{"compound": "Zr3Ni2CuAl3", "space_group": "P-62m, no. 189", "method": "DFT-r2SCAN", "shear modulus [GPa]": 44, "Young modulus [GPa]": 120}
{"compound": "CrNiAs", "space_group": "P-62m, no. 189", "method": "r2SCAN+rVV10", "shear modulus [GPa]": 71, "Young modulus [GPa]": 182}
{"compound": "Li2WO4", "space_group": "Fd-3m, no. 227", "system": "gap: HSE06, wavelength: 589, thickness: 500", "method": "an independent-particle absorption spectrum (r2SCAN, shifted to HSE06's gap)", "Abbe coefficient": 40.0}
{"compound": "SrBi2O4Cl", "space_group": "P4/mmm, no. 123", "method": "r2SCAN+rVV10", "E_f [eV/atom]": -1.74}
{"compound": "HfZr2Rh3Bi3", "space_group": "Imm2", "method": "r2SCAN+D4", "magnetic moment [Bohr magnetons per atom]": 0.00}
{"compound": "FeVO2F4", "space_group": "Pc, no. 7", "method": "DFT-PBE", "largest atomic magnetic moment [μ_B]": 3.83, "magnetization [T]": 0.00, "FM stabilisation energy against the most favourable competing order [meV per magnetic atom]": -190}
{"compound": "CeSi2", "space_group": "I4_1/amd, no. 141", "method": "DFT-PBE", "calculated electronic band gap [eV]": 0.00, "experiment": "band gap = 0 eV (ThSi2 type, a metal, no gap)"}
{"compound": "CuScP2Se6", "space_group": "P31c, no. 159", "method": "DFT-PBE", "calculated direct band gap [eV]": 1.59}
{"compound": "LaY3S4", "space_group": "I4/mmm, no. 139", "method": "DFT-r2SCAN", "volume per atom [Å3/atom]": 22.3}
{"compound": "defect chalcopyrite Hg2SnSe4", "method": "DFT-PBE", "magnetic moment [Bohr magnetons per atom]": 0.00}
{"compound": "Ba3Br2F4", "space_group": "I4/mmm, no. 139", "method": "PBE0", "volume per atom [Å3/atom]": 23.7}
{"compound": "Cs2TaSbO6", "space_group": "Imma, no. 74", "method": "DFT-r2SCAN", "calculated electronic band gap [eV]": 2.94}
{"compound": "Na2CrCl4", "space_group": "P2_1/c, no. 14", "method": "r2SCAN+U+rVV10", "E_f [eV/atom]": -1.77}
{"compound": "Zn(OH)2·H2O", "space_group": "Pc, no. 7", "method": "r2SCAN+rVV10", "E_f [eV/atom]": -1.19}
{"compound": "NaBaAlP2", "space_group": "Cmme, no. 67", "method": "HSEsol", "volume per atom [Å3/atom]": 24.0}
{"compound": "NaFeO2", "space_group": "Pna2_1, no. 33", "method": "r2SCANh", "calculated direct band gap [eV]": 4.10, "mass per unit volume [g/cc]": 3.43, "experiment": "density = 3.36 g/cm³ (β, orthorhombic, calculated from X-ray cell)"}
{"compound": "KUO2(AsO4)", "space_group": "Cmme, no. 67", "method": "DFT-PBE", "E_f [eV/atom]": -2.27}
{"compound": "CmPtAl", "space_group": "Pnma", "method": "DFT-PBE", "largest atomic magnetic moment [μ_B]": 6.63, "magnetization [T]": 0.00, "magnitude of the spin polarisation P at the Fermi energy [%]": 0.0, "FM stabilisation energy against the most favourable competing order [meV per magnetic atom]": -8}
{"compound": "CuMg2ScS4", "space_group": "P4/mmm, no. 123", "method": "DFT-r2SCAN", "magnetic moment [Bohr magnetons per atom]": 0.00}
{"compound": "TiRu2Be", "space_group": "Fm-3m, no. 225", "method": "DFT-r2SCAN", "magnetic moment [Bohr magnetons per atom]": 0.00}
{"compound": "CsUO3Cl", "space_group": "P2_1/m, no. 11", "method": "DFT-r2SCAN", "mass per unit volume [g/cc]": 5.43, "energy relative to competing phases [meV per atom]": -38, "cohesion energy [eV/atom]": 5.60}
{"compound": "BiSb3Te6", "space_group": "R3m, no. 160", "method": "r2SCAN+D4", "volume per atom [Å3/atom]": 33.7}
{"compound": "Dion–Jacobson RbNdTa2O7", "space_group": "P4/mmm, no. 123", "method": "DFT-HSE06", "remark": "4f levels left out", "calculated electronic band gap [eV]": 3.84, "experiment": "RbNdTa2O7 (phase not stated): band gap = 4.54 eV (powder)"}
{"compound": "CaTaB4", "space_group": "P6/mmm, no. 191", "method": "DFT-PBE", "volume per atom [Å3/atom]": 10.4}